With DFT-HSE06, we obtain for SnO2 (#61) a computed least direct gap of 3.06 eV. Experiment gives SnO2 (rutile, P42/mnm) a band gap of 3.5 eV.

Calculations on Ru3Sc5 (#123) with DFT-r2SCAN yield a bulk modulus of 95 GPa.

Calculations on GdAg7V8O8F32 (P1) with DFT-r2SCAN yield a shear modulus of 14 GPa and a Young's modulus of 37 GPa.

Calculations on YTi2O5F (Pnma) (ion: Cu, by: interstitial, directions: 1) with HSE06 (on a learned potential's structures, which DFT didn't relax again where its forces were small, with any size correction from that potential's own relaxations, and in HSE06's lattice) yield a migration barrier for interstitial Cu along the easiest path, by HSE06 of 1.94 eV.

With the RPA on formation and cohesion (on r2SCAN's orbitals), we obtain for beta-Ta (#136) a formation energy by the RPA of 0.03 eV per atom and a cohesive energy by the RPA of 8.05 eV per atom. When Ta (Im-3m) is measured, the cohesive energy is 186.8 kcal/mol (298 K).

With DFT-r2SCAN, we obtain for RuAg24Sb7O32(010) (#5) (remark: may be polar) a surface energy of 0.79 J/m2.

With r2SCAN+U, we obtain for WO3 (#227) a density of 5.72 g/cm³ and an energy above competing phases of 46 meV/atom. Experiment gives WO3 (P21/c) a density of 7.27 g/cm³ (X-ray density).

With r2SCAN+rVV10, we obtain for SbB3N3Cl3 (#4) an energy of formation of -1.25 eV/atom.

Calculations on Al2BiAcO6 (#146) with DFT-HSE06 yield a computed least direct gap of 4.91 eV, a density of 8.64 g/cm³ and an energy above competing phases of 48 meV/atom.

With r2SCAN+rVV10, we obtain for KNaCdTe2 (P3m1) an energy of formation of -0.94 eV/atom.

Calculations on Ruddlesden-Popper Ba2PbO4 (I4/mmm) with r2SCAN+rVV10 yield a net moment of 0.00 μB/atom.

With r2SCAN, Reuss's bound at 300 K, we obtain for AlLuO3 perovskite a Reuss bulk modulus at 300 K by r2SCAN of 212.5 GPa.

With the study of a defect (r2SCAN, against HSE06's band edges), we obtain for phosphorus at the sulfur position (PS) in ordered Mg0.5Zn0.5S (#33) a defect's formation energy in mid-gap, under the growth that favours it of 1.27 eV.

Calculations on HgTa28Te4Se4 (#63) with r2SCAN+rVV10 yield a net moment of 0.00 μB/atom.

With r2SCAN+rVV10, we obtain for TlInSeS (R3m) a volume of 25.2 Å³/atom.

With DFT-HSE06, we obtain for In6AgTl3Li2Se12 (#82) a computed band gap with spin-orbit coupling of 0.99 eV.